When the initial uptake of bis(cyclopentadienyl)dimethylhafnium after the inhibitor trimethoxy(propyl)silane (100 Pa; a layer with a one-molecule gap in each cell wherever it stays) on clean W(110) vs. amorphous SiO2 with 4.1 OH/nm² (precursor at 10 Pa) is calculated with transition-state theory on optB88-vdW//r2SCAN+rVV10 (no better than guessing on published processes) (remark: r2SCAN+rVV10 missed its lab check on sticking probabilities; first steps on ideal surfaces, not a film's selectivity; one patch of a glass that a learned potential made; the slab has a lower form; this approach missed its lab check on selectivity), the log10 of the uptake selectivity for W(110) over SiO2 (ratio of rates) at 150 °C is 0.0.